When cubic TiMoTc₂ (#225) is calculated with DFT-PBEsol, the logarithmic average phonon frequency ω_log is 24.6 meV and the λ × mean-squared phonon energy is 151 meV².
When rhombohedral MoB₃ (#166) is calculated with DFT-r2SCAN, the mean atomic volume is 9.2 Å³ per atom.
We ran r²SCAN, from the Fermi surface on trigonal HfTaB₂P (#156) and found that its mean free-carrier plasma frequency ω_pl is 2.23 eV.
When TlAlS2 (I-4m2) is calculated with r²SCAN+rVV10, the net spin moment is 0.00 Bohr magnetons per atom.